Task: estimate the HSE06 result for the N-F pair (N_O–F_O) in HfO2 (hafnium dioxide) in No. 29 (charge -1, spin 1/2, on the O site with 3 Hf at a mean 2.10 Å and the O site with 4 Hf at a mean 2.18 Å, about C1 symmetry, nucleus: Hf with 7 O at 2.06 to 2.25 Å, 3.15 Å from the atom with the most spin) (remark: this charge is never the stable one; the electron may be partly the host's own).
Answer: site spin magnetisation (Voronoi-cell integration) 0.227 electrons, local s-channel spin population (PAW-sphere projection) 0.001 electrons, p-projected spin magnetization within the atom's PAW sphere 0.004 electrons and d-orbital spin population in the atom's PAW sphere 0.183 electrons

Task: estimate the DD-PBE0 on HSE06 geometries result for Be on Si's site next to Mg on Si's site in 4H-SiC in P63mc (4H polytype, charge -1, spin 1/2, on the hexagonal site of Si and the hexagonal site of Si, about C1 symmetry, nucleus: Si with 4 C at 1.84 to 1.91 Å, 1.87 Å from the atom with the most spin) (remark: may be spin-contaminated).
Answer: site spin magnetisation (Voronoi-cell integration) 0.007 electrons

Task: estimate the PBEsol on HSE06 geometries result for Ga on Si's site next to interstitial Ni in diamond cubic Si in Fd-3m (charge 0, spin 1/2, about Cs symmetry, nucleus: Si with 4 Si at 2.36 Å, 5.88 Å from the atom with the most spin, mean of 2 alike).
Answer: site spin magnetisation (Voronoi-cell integration) 0.018 electrons

Task: estimate the DD-PBE0 on HSE06 geometries result for the Ti-C pair (Ti_Zr–C_O) in baddeleyite (zirconium oxide) (charge +1, spin 1/2, on the O site with 3 Zr at a mean 2.09 Å, about C1 symmetry, nucleus: Zr with 6 O at 2.04 to 2.28 Å and 1 C at 2.69 Å, 2.69 Å from the atom with the most spin) (remark: this charge is never the stable one).
Answer: site spin magnetisation (Voronoi-cell integration) 0.019 electrons

Q: What does HSE06 give for the Sr-C pair (Sr_Hf–C_O) in HfZrO4 (HZO) in No. 7 (polar orthorhombic phase, Hf and Zr in alternate (001) planes, charge -1, spin 1/2, on the O site with 2 Hf and 1 Zr at a mean 2.11 Å, about C1 symmetry, nucleus: Hf with 7 O at 1.99 to 2.60 Å and 1 C at 2.17 Å, 2.17 Å from the atom with the most spin)?
A: The site spin magnetisation (Voronoi-cell integration) is 0.017 electrons, the p-projected spin magnetization within the atom's PAW sphere is 0.001 electrons and the d-orbital spin population in the atom's PAW sphere is 0.012 electrons.